First-principles data

- isolated neutral Cl–Mo atom pair, lowest electronic state found, head-on collision, by centre-of-mass energy: scalar-relativistic PBE0 (remark: not checked against measurements) minimum interatomic separation R_min in a collision at 1000 eV 0.547 Å, minimum interatomic separation R_min in a collision at 3000 eV 0.3743 Å
- an isolated pair of neutral Pt and Pb atoms, lowest electronic state found, head-on collision, by centre-of-mass energy: scalar-relativistic MP2 (remark: not checked against measurements; lacks spin-orbit coupling, which matters here) minimum interatomic separation R_min in a collision at 1 eV 1.906 Å, minimum interatomic separation R_min in a collision at 3 eV 1.857 Å, minimum interatomic separation R_min in a collision at 10 eV 1.737 Å, minimum interatomic separation R_min in a collision at 30 eV 1.561 Å, minimum interatomic separation R_min in a collision at 100 eV 1.308 Å
- isolated neutral Se–Lu atom pair, lowest electronic state found, head-on collision, by centre-of-mass energy: scalar-relativistic LDA (remark: not checked against measurements) minimum interatomic separation R_min in a collision at 1000 eV 0.668 Å, minimum interatomic separation R_min in a collision at 3000 eV 0.4918 Å
- an isolated pair of neutral C and Si atoms, lowest electronic state found, head-on collision, by centre-of-mass energy: scalar-relativistic PBE0 (remark: not checked against measurements) minimum interatomic separation R_min in a collision at 1 eV 1.290 Å, minimum interatomic separation R_min in a collision at 3 eV 1.236 Å, minimum interatomic separation R_min in a collision at 10 eV 1.114 Å, minimum interatomic separation R_min in a collision at 30 eV 0.930 Å, minimum interatomic separation R_min in a collision at 100 eV 0.667 Å, minimum interatomic separation R_min in a collision at 300 eV 0.4644 Å
- isolated neutral Ar–Cr atom pair, lowest electronic state found, head-on collision, by centre-of-mass energy: scalar-relativistic CCSD(T) (remark: not checked against measurements) minimum interatomic separation R_min in a collision at 3000 eV 0.3178 Å
- isolated neutral Ir–Hg atom pair, lowest electronic state found, head-on collision, by centre-of-mass energy: scalar-relativistic MP2 (remark: not checked against measurements; lacks spin-orbit coupling, which matters here) minimum interatomic separation R_min in a collision at 10 eV 1.797 Å, minimum interatomic separation R_min in a collision at 30 eV 1.562 Å
- an isolated pair of neutral Li and Bi atoms, lowest electronic state found, head-on collision, by centre-of-mass energy: scalar-relativistic ωB97M-V (remark: not checked against measurements) minimum interatomic separation R_min in a collision at 300 eV 0.573 Å, minimum interatomic separation R_min in a collision at 1000 eV 0.3696 Å, minimum interatomic separation R_min in a collision at 3000 eV 0.230 Å
- isolated neutral B–Rb atom pair, lowest electronic state found, head-on collision, by centre-of-mass energy: scalar-relativistic r2SCAN (remark: not checked against measurements) minimum interatomic separation R_min in a collision at 1 eV 1.883 Å, minimum interatomic separation R_min in a collision at 3 eV 1.673 Å, minimum interatomic separation R_min in a collision at 10 eV 1.363 Å, minimum interatomic separation R_min in a collision at 30 eV 1.094 Å, minimum interatomic separation R_min in a collision at 100 eV 0.817 Å, minimum interatomic separation R_min in a collision at 300 eV 0.571 Å
- isolated neutral K–Pd atom pair, lowest electronic state found, head-on collision, by centre-of-mass energy: scalar-relativistic MP2 (remark: not checked against measurements) minimum interatomic separation R_min in a collision at 1000 eV 0.580 Å, minimum interatomic separation R_min in a collision at 3000 eV 0.3955 Å
- isolated neutral Ti–Bi atom pair, lowest electronic state found, head-on collision, by centre-of-mass energy: scalar-relativistic Hartree-Fock (remark: not checked against measurements; lacks spin-orbit coupling, which matters here) minimum interatomic separation R_min in a collision at 3 eV 2.168 Å, minimum interatomic separation R_min in a collision at 10 eV 1.831 Å, minimum interatomic separation R_min in a collision at 30 eV 1.524 Å, minimum interatomic separation R_min in a collision at 100 eV 1.194 Å
- isolated neutral H–S atom pair, lowest electronic state found, head-on collision, by centre-of-mass energy: scalar-relativistic MP2 (remark: not checked against measurements) minimum interatomic separation R_min in a collision at 1000 eV 0.1177 Å, minimum interatomic separation R_min in a collision at 3000 eV 0.0543 Å
- isolated neutral Sb–I atom pair, lowest electronic state found, head-on collision, by centre-of-mass energy: scalar-relativistic r2SCAN (remark: not checked against measurements) minimum interatomic separation R_min in a collision at 1 eV 2.128 Å, minimum interatomic separation R_min in a collision at 3 eV 2.036 Å, minimum interatomic separation R_min in a collision at 10 eV 1.846 Å, minimum interatomic separation R_min in a collision at 30 eV 1.597 Å, minimum interatomic separation R_min in a collision at 100 eV 1.281 Å, minimum interatomic separation R_min in a collision at 300 eV 1.013 Å
- isolated neutral Sn–Re atom pair, lowest electronic state found, head-on collision, by centre-of-mass energy: scalar-relativistic PBE0 (remark: not checked against measurements) minimum interatomic separation R_min in a collision at 300 eV 0.990 Å, minimum interatomic separation R_min in a collision at 1000 eV 0.744 Å, minimum interatomic separation R_min in a collision at 3000 eV 0.549 Å
- an isolated pair of neutral Be and Ba atoms, lowest electronic state found, head-on collision, by centre-of-mass energy: scalar-relativistic ωB97M-V (remark: not checked against measurements) minimum interatomic separation R_min in a collision at 1 eV 2.476 Å, minimum interatomic separation R_min in a collision at 3 eV 1.966 Å, minimum interatomic separation R_min in a collision at 10 eV 1.511 Å, minimum interatomic separation R_min in a collision at 30 eV 1.191 Å, minimum interatomic separation R_min in a collision at 100 eV 0.859 Å, minimum interatomic separation R_min in a collision at 300 eV 0.605 Å
- an isolated pair of neutral Ti and Co atoms, lowest electronic state found, head-on collision, by centre-of-mass energy: scalar-relativistic CCSD(T) (remark: not checked against measurements) minimum interatomic separation R_min in a collision at 30 eV 1.098 Å, minimum interatomic separation R_min in a collision at 100 eV 0.886 Å, minimum interatomic separation R_min in a collision at 300 eV 0.692 Å, minimum interatomic separation R_min in a collision at 1000 eV 0.509 Å, minimum interatomic separation R_min in a collision at 3000 eV 0.3449 Å
- isolated neutral O–P atom pair, lowest electronic state found, head-on collision, by centre-of-mass energy: scalar-relativistic PBE0 (remark: not checked against measurements) minimum interatomic separation R_min in a collision at 1 eV 1.142 Å, minimum interatomic separation R_min in a collision at 3 eV 1.112 Å, minimum interatomic separation R_min in a collision at 10 eV 1.037 Å, minimum interatomic separation R_min in a collision at 30 eV 0.918 Å, minimum interatomic separation R_min in a collision at 100 eV 0.737 Å, minimum interatomic separation R_min in a collision at 300 eV 0.513 Å
- an isolated pair of neutral Sc and Rb atoms, lowest electronic state found, head-on collision, by centre-of-mass energy: scalar-relativistic MP2 (remark: not checked against measurements) minimum interatomic separation R_min in a collision at 1 eV 2.751 Å, minimum interatomic separation R_min in a collision at 3 eV 2.146 Å, minimum interatomic separation R_min in a collision at 10 eV 1.746 Å, minimum interatomic separation R_min in a collision at 30 eV 1.418 Å, minimum interatomic separation R_min in a collision at 100 eV 1.083 Å, minimum interatomic separation R_min in a collision at 300 eV 0.814 Å
- an isolated pair of neutral Ag and Cd atoms, lowest electronic state found, head-on collision, by centre-of-mass energy: scalar-relativistic ωB97M-V (remark: not checked against measurements) minimum interatomic separation R_min in a collision at 1 eV 2.167 Å, minimum interatomic separation R_min in a collision at 3 eV 1.996 Å, minimum interatomic separation R_min in a collision at 10 eV 1.754 Å, minimum interatomic separation R_min in a collision at 30 eV 1.509 Å, minimum interatomic separation R_min in a collision at 100 eV 1.225 Å, minimum interatomic separation R_min in a collision at 300 eV 0.961 Å
- isolated neutral Mg–Ga atom pair, lowest electronic state found, head-on collision, by centre-of-mass energy: scalar-relativistic PBE0 (remark: not checked against measurements) minimum interatomic separation R_min in a collision at 1 eV 2.097 Å, minimum interatomic separation R_min in a collision at 3 eV 1.860 Å, minimum interatomic separation R_min in a collision at 10 eV 1.498 Å, minimum interatomic separation R_min in a collision at 30 eV 1.174 Å, minimum interatomic separation R_min in a collision at 100 eV 0.891 Å, minimum interatomic separation R_min in a collision at 300 eV 0.674 Å
- an isolated pair of neutral Cl and Ta atoms, lowest electronic state found, head-on collision, by centre-of-mass energy: scalar-relativistic r2SCAN (remark: not checked against measurements) minimum interatomic separation R_min in a collision at 300 eV 0.821 Å, minimum interatomic separation R_min in a collision at 1000 eV 0.586 Å, minimum interatomic separation R_min in a collision at 3000 eV 0.4154 Å
- an isolated pair of neutral B and Ba atoms, lowest electronic state found, head-on collision, by centre-of-mass energy: scalar-relativistic Hartree-Fock (remark: not checked against measurements) minimum interatomic separation R_min in a collision at 1000 eV 0.4175 Å, minimum interatomic separation R_min in a collision at 3000 eV 0.2611 Å
- isolated neutral B–N atom pair, lowest electronic state found, head-on collision, by centre-of-mass energy: scalar-relativistic MP2 (remark: not checked against measurements; less sure, as one determinant describes the pair poorly) minimum interatomic separation R_min in a collision at 1000 eV 0.1889 Å
- an isolated pair of neutral Ar and Ti atoms, lowest electronic state found, head-on collision, by centre-of-mass energy: scalar-relativistic LDA (remark: not checked against measurements) minimum interatomic separation R_min in a collision at 1000 eV 0.4722 Å, minimum interatomic separation R_min in a collision at 3000 eV 0.3098 Å
- isolated neutral Te–Au atom pair, lowest electronic state found, head-on collision, by centre-of-mass energy: scalar-relativistic r2SCAN (remark: not checked against measurements) minimum interatomic separation R_min in a collision at 1000 eV 0.770 Å, minimum interatomic separation R_min in a collision at 3000 eV 0.567 Å